Computed values

When V7Re in I4/mmm is calculated with WC, the density of states within about 0.2 eV of the Fermi level is 1.393 states/eV per atom.
We ran LAK on cubic OSc6Sn2 in Fm-3m and found that its density of states within about 0.2 eV of the Fermi level is 1.279 states/eV per atom.
When cubic CaInLiY in F-43m (on the lattice of CaLiScIn) is calculated with BEEF-vdW, the density of states within about 0.2 eV of the Fermi level is 0.634 states/eV per atom and the mean Fermi velocity is 3.659 10⁵ m/s.
When orthorhombic GeLa2Pt in Amm2 is calculated with rMS-RPBEl, the density of states within about 0.2 eV of the Fermi level is 0.516 states/eV per atom and the mean Fermi velocity is 3.353 10⁵ m/s.
We ran HSE06 hybrid DFT on tetragonal CMn4P in I422 (remark: doubtful: it relaxed to a cell whose proportions differ from the given one's by over 8%) and found that its density of states within about 0.2 eV of the Fermi level is 0.324 states/eV per atom, its spin polarisation near the Fermi level is -21.26 % and its largest spin moment on one atom is 3.705 μB.
When monoclinic CoS6V2 in C2/m (on the lattice of MnV2S6) is calculated with rVV10, the density of states within about 0.2 eV of the Fermi level is 0.529 states/eV per atom, the spin polarisation near the Fermi level is 41.49 % and the largest spin moment on one atom is 0.346 μB.
When cubic PtRh in Pm-3m is calculated with HSE06 hybrid DFT, the density of states within about 0.2 eV of the Fermi level is 0.800 states/eV per atom and the mean Fermi velocity is 7.444 10⁵ m/s.
We ran r²SCAN+rVV10 on Ti3Se2 in I4/mmm and found that its density of states within about 0.2 eV of the Fermi level is 0.420 states/eV per atom.
Experimentally, IrMn3 (L12 (AuCu3 type), Pm-3m) has an ordered moment of 2.6 μB (for Mn). When cubic IrMn3 in Pm-3m is calculated with rMS-RPBEl, the density of states within about 0.2 eV of the Fermi level is 1.022 states/eV per atom, the mean Fermi velocity is 4.034 10⁵ m/s, the spin polarisation near the Fermi level is 4.01 % and the largest spin moment on one atom is 1.026 μB.
When A15 Nb3Pt is calculated with HSE03, the density of states within about 0.2 eV of the Fermi level is 1.149 states/eV per atom.
When monoclinic P2W (+5.4% shear strain between [100] and [010]) is calculated with DFT-LDA, the density of states within about 0.2 eV of the Fermi level is 0.286 states/eV per atom.
We ran HSE06 hybrid DFT on tetragonal Li4NiZn3 in P4/mmm (on the lattice of Mg4NiZn3) and found that its density of states within about 0.2 eV of the Fermi level is 0.368 states/eV per atom.
We ran HISS on orthorhombic Ag3Pd5 in Cmmm (+0.8% uniaxial strain along [010]) and found that its density of states within about 0.2 eV of the Fermi level is 0.386 states/eV per atom, its energy relative to the unstrained cell is 0.243 meV/atom and its uniaxial stress, positive in tension is 0.766 GPa.
We ran r²SCAN+SOC on tetragonal Co2MgNNi in P4/mmm and found that its density of states within about 0.2 eV of the Fermi level is 0.374 states/eV per atom, its largest spin moment on one atom is 1.487 μB and its largest orbital moment on one atom, in size is 0.022 μB.
We ran r2SCAN meta-GGA on tetragonal AuPd2 in I4/mmm and found that its density of states within about 0.2 eV of the Fermi level is 1.220 states/eV per atom, its mean Fermi velocity is 3.121 10⁵ m/s, its Drude plasma energy (mean over directions) is 5.910 eV, its Drude plasma energy (in the basal plane) is 6.074 eV, its Drude plasma energy (along c) is 5.567 eV and its resistivity times mean free path, ρλ (mean over directions) is 7.705 10⁻¹⁶ Ω m².
When hexagonal Al5Si in P-62m is calculated with revTPSS, the density of states within about 0.2 eV of the Fermi level is 0.449 states/eV per atom.
We ran r2SCAN meta-GGA on monoclinic Al4NbTi3 in C2/m and found that its density of states within about 0.2 eV of the Fermi level is 0.655 states/eV per atom.
When SnCo3Ge2 in P6/mmm is calculated with DFT (PBEsol), the density of states within about 0.2 eV of the Fermi level is 0.385 states/eV per atom, the shear modulus (Hill average) is 101.5 GPa, the Young's modulus (Hill average) is 254.2 GPa, the elastic constant C11 is 322.8 GPa, the elastic constant C12 is 112.8 GPa and the elastic constant C13 is 86.59 GPa.
When hexagonal AgC2SbTi4 in P-6m2 is calculated with vdW-DF2, the density of states within about 0.2 eV of the Fermi level is 0.777 states/eV per atom.
We ran DFT-LDA on cubic InRu2Zr in Fm-3m and found that its density of states within about 0.2 eV of the Fermi level is 1.030 states/eV per atom, its mean Fermi velocity is 3.033 10⁵ m/s, its shear modulus (Hill average) is 79.95 GPa, its Young's modulus (Hill average) is 212.9 GPa, its elastic constant C11 is 293.3 GPa and its elastic constant C12 is 169.2 GPa.
We ran HSE06 hybrid DFT on tetragonal InZr8 in I4/mmm and found that its density of states within about 0.2 eV of the Fermi level is 0.813 states/eV per atom.
We ran r²SCAN+rVV10 on tetragonal Cu4Si in I4/m (+1.5% uniaxial strain along [001]) and found that its density of states within about 0.2 eV of the Fermi level is 0.250 states/eV per atom, its energy relative to the unstrained cell is 0.916 meV/atom and its uniaxial stress, positive in tension is 1.786 GPa.
When monoclinic Ca2Co3FeP2Si2 in C2 is calculated with mTASK, the density of states within about 0.2 eV of the Fermi level is 0.405 states/eV per atom.
We ran BLYP on CoCu7 in Fm-3m (remark: not the ground state) and found that its density of states within about 0.2 eV of the Fermi level is 0.631 states/eV per atom, its spin polarisation near the Fermi level is -48.61 % and its largest spin moment on one atom is 1.017 μB.
We ran HSE06 hybrid DFT on orthorhombic Ca2PSb2 in Immm and found that its density of states within about 0.2 eV of the Fermi level is 0.202 states/eV per atom.
When orthorhombic RuTi3 in Immm (on the lattice of Zr3Ru) is calculated with r²SCAN+D3(BJ)+SOC, the density of states within about 0.2 eV of the Fermi level is 1.156 states/eV per atom and the mean Fermi velocity is 1.996 10⁵ m/s.
We ran HSE06 hybrid DFT on Pt2B in P63/mmc (+2.25% biaxial strain in the (0001) plane) and found that its density of states within about 0.2 eV of the Fermi level is 0.430 states/eV per atom and its mean in-plane stress, positive in tension is 7.258 GPa.
When tetragonal Ca2O4Ta in I4/mmm (at 2 GPa) is calculated with DFT (PBEsol), the density of states within about 0.2 eV of the Fermi level is 0.340 states/eV per atom.
When Mo2Ru3Al in P4/mmm is calculated with rev-vdW-DF2, the density of states within about 0.2 eV of the Fermi level is 0.915 states/eV per atom.
We ran DFT-LDA on hexagonal B4TiY in P6/mmm (on the lattice of YZrB4) and found that its density of states within about 0.2 eV of the Fermi level is 0.278 states/eV per atom.
We ran r²SCAN+D3(BJ) on tetragonal Ca2LaSc in P4mm and found that its density of states within about 0.2 eV of the Fermi level is 1.048 states/eV per atom.
When tetragonal Al3PdSr in I4mm (+1.12% shear strain between [001] and [110]) is calculated with vdW-DF3-opt1, the density of states within about 0.2 eV of the Fermi level is 0.459 states/eV per atom, the energy relative to the unstrained cell is 0.310 meV/atom and the shear stress is 0.436 GPa.